r2SCAN + spin-orbit coupling gives RbTl2CdCl5 [Immm] a valence spin splitting of 0.00 meV, a valence spin splitting coefficient α of 0.00 eV Å, a conduction spin splitting of 0.00 meV and a conduction spin splitting coefficient α of 0.00 eV Å. r2SCAN + spin-orbit coupling gives fresnoite-type barium titanium germanate [P4bm, tetragonal] a valence spin splitting of 2 meV and a conduction spin splitting of 0.00 meV.